Formula	Symmetry	System	Theory	Remark	Result
tetragonal niobium trialuminide	I4/mmm	tetragonal D0_22, Al excess of 0.2 at.%	PBEsol + dilute-defect thermodynamics	the same calculation in r2SCAN missed its lab check on diffusion in compounds	effective activation energy for Al-vacancy-mediated diffusion in the basal plane at 300 °C (formation + migration) 3.46 eV; effective activation energy for diffusion in the basal plane via the Al antisite-vacancy pair at 300 °C (formation + migration) 4.72 eV; effective activation energy for diffusion in the basal plane via the Nb antisite-vacancy pair at 300 °C (formation + migration) 7.61 eV; effective activation energy for Al interstitial-mediated diffusion in the basal plane at 300 °C (formation + migration) 4.29 eV
orthorhombic Al2Ti	Cmmm	0.2 at.% Ti excess, a < b	PBEsol + dilute-defect thermodynamics	the same calculation in r2SCAN missed its lab check on diffusion in compounds	effective Arrhenius activation energy at 300 °C for vacancy-mechanism diffusion along [010] via V_Al, vacancy formation included 2.94 eV; effective Arrhenius activation energy at 300 °C for vacancy-mechanism diffusion along [010] via V_Ti, vacancy formation included 4.54 eV; Ea = E_f + Em for diffusion along [010] mediated by Ti antisite-vacancy pairs at 300 °C, effective value 3.02 eV; Ea^eff (Al_i, b axis, 300 °C), formation + migration 6.02 eV
HfAl	Cmcm	0.2 at.% excess Hf	PBEsol + dilute-defect thermodynamics	the same calculation in r2SCAN missed its lab check on diffusion in compounds	effective diffusion activation energy along [100] at 300 °C, Al vacancy mechanism, sum of formation and migration energies 3.22 eV; effective diffusion activation energy along [100] at 300 °C, Hf vacancy mechanism, sum of formation and migration energies 5.19 eV; Q_eff ∥ a (300 °C, Hf antisite-vacancy pair, formation + migration) 2.66 eV; effective diffusion activation energy Ea at 300 °C, Al self-interstitial mechanism, a direction, sum of formation and migration energies 3.87 eV; effective diffusion activation energy Ea at 300 °C, Hf self-interstitial mechanism, a direction, sum of formation and migration energies 4.72 eV
Os2Al3	I4/mmm	0.2 at.% excess Os	r2SCAN + dilute-defect thermodynamics	this method missed its lab check on diffusion in compounds; uses lower magnetic states in which it wasn't relaxed	effective activation energy for Al-vacancy-mediated diffusion in the basal plane at 300 °C (formation + migration) 2.99 eV; effective activation energy for diffusion in the basal plane via the Al antisite-vacancy pair at 300 °C (formation + migration) 7.29 eV; effective activation energy for diffusion in the basal plane via the Os antisite-vacancy pair at 300 °C (formation + migration) 3.04 eV; effective activation energy for Al interstitial-mediated diffusion in the basal plane at 300 °C (formation + migration) 5.80 eV
monoclinic AlCu	C2/m	off-stoichiometric, +0.2 at.% Cu, cell angle beta = 125 deg	r2SCAN + dilute-defect thermodynamics	this method missed its lab check on diffusion in compounds	Q_eff (Al vacancy, ∥ c, 300 °C), formation plus migration 1.76 eV; Q_eff (Cu vacancy, ∥ c, 300 °C), formation plus migration 2.09 eV; effective diffusion activation energy, interstitial Al, c direction, 300 °C, including formation and migration contributions 2.39 eV; effective diffusion activation energy, interstitial Cu, c direction, 300 °C, including formation and migration contributions 1.89 eV
hexagonal Al5W	P6_322	0.2 at.% Al-rich	r2SCAN + dilute-defect thermodynamics	this method missed its lab check on diffusion in compounds	effective activation energy for Al-vacancy-mediated diffusion in the basal plane at 300 °C (formation + migration) 2.32 eV; effective activation energy for diffusion in the basal plane via the Al antisite-vacancy pair at 300 °C (formation + migration) 5.18 eV; effective activation energy for Al interstitial-mediated diffusion in the basal plane at 300 °C (formation + migration) 4.74 eV
tetragonal Al3Ru2	I4/mmm	0.2 at.% Al-rich	PBEsol + dilute-defect thermodynamics	the same calculation in r2SCAN missed its lab check on diffusion in compounds; uses lower magnetic states in which it wasn't relaxed	effective activation energy for Al-vacancy-mediated diffusion in the basal plane at 300 °C (formation + migration) 3.79 eV; effective activation energy for Ru-vacancy-mediated diffusion in the basal plane at 300 °C (formation + migration) 3.40 eV; effective activation energy for diffusion in the basal plane via the Al antisite-vacancy pair at 300 °C (formation + migration) 3.03 eV; effective activation energy for diffusion in the basal plane via the Ru antisite-vacancy pair at 300 °C (formation + migration) 7.07 eV; effective activation energy for divacancy-mediated diffusion in the basal plane at 300 °C (formation + migration) 4.83 eV; effective activation energy for Al interstitial-mediated diffusion in the basal plane at 300 °C (formation + migration) 4.41 eV
orthorhombic Al3Ni5	Cmmm	0.2 at.% Ni excess, a < b	r2SCAN + dilute-defect thermodynamics	this method missed its lab check on diffusion in compounds	effective Arrhenius activation energy at 300 °C for vacancy-mechanism diffusion along [010] via V_Al, vacancy formation included 3.41 eV; effective Arrhenius activation energy at 300 °C for vacancy-mechanism diffusion along [010] via V_Ni, vacancy formation included 2.67 eV; Ea^eff (Ni_i, b axis, 300 °C), formation + migration 4.10 eV
tetragonal vanadium trialuminide	I4/mmm	tetragonal D0_22, V excess of 0.2 at.%	RPBE + dilute-defect thermodynamics	the same calculation in r2SCAN missed its lab check on diffusion in compounds	effective activation energy for Al-vacancy-mediated diffusion in the basal plane at 300 °C (formation + migration) 2.02 eV; effective activation energy for Al interstitial-mediated diffusion in the basal plane at 300 °C (formation + migration) 5.75 eV
trigonal Al3Ni2	P-3m1	0.2 at.% Al-rich	PBEsol + dilute-defect thermodynamics	the same calculation in r2SCAN missed its lab check on diffusion in compounds	effective activation energy for Al-vacancy-mediated diffusion in the basal plane at 300 °C (formation + migration) 3.74 eV; effective activation energy for Ni-vacancy-mediated diffusion in the basal plane at 300 °C (formation + migration) 2.80 eV; effective activation energy for Ni interstitial-mediated diffusion in the basal plane at 300 °C (formation + migration) 3.33 eV
orthorhombic AlCu3	Pmmn	0.2 at.% Cu excess, a < b	PBEsol + dilute-defect thermodynamics	the same calculation in r2SCAN missed its lab check on diffusion in compounds	Q_eff (Al vacancy, ∥ c, 300 °C), formation plus migration 5.65 eV; Q_eff (Cu vacancy, ∥ c, 300 °C), formation plus migration 2.09 eV; effective diffusion activation energy, interstitial Cu, c direction, 300 °C, including formation and migration contributions 3.33 eV
Al3Ni	Pnma	0.2 at.% excess Al	r2SCAN + dilute-defect thermodynamics	this method missed its lab check on diffusion in compounds	Q_eff (Al vacancy, ∥ c, 300 °C), formation plus migration 2.35 eV; effective diffusion activation energy, interstitial Al, c direction, 300 °C, including formation and migration contributions 2.40 eV; effective diffusion activation energy, interstitial Ni, c direction, 300 °C, including formation and migration contributions 3.69 eV